Simulation summary

PET-OMAD-S (machine-learned potential) gives CdMg5S2Se2Te2 [P1] (using the Mg5ZnS2Se2Te2 cell parameters) (remark: without LO-TO splitting) a maximum zone-center phonon frequency (no LO-TO splitting) of 353 cm⁻¹.
PET-OMat-S (machine-learned potential) gives NiZn5O6 [C2/m] (remark: without LO-TO splitting) a maximum zone-center phonon frequency (no LO-TO splitting) of 487 cm⁻¹.
HSEsol predicts that ScZn2 [Imma] (on the lattice of TmZn2) has an electronic density of states near the Fermi level (within about 0.4 eV) of 0.490 states/eV per atom.
PET-OMat-S (machine-learned potential) predicts that AlZnPSe [R3m] has a mean atomic volume of 22.0 Å3/atom.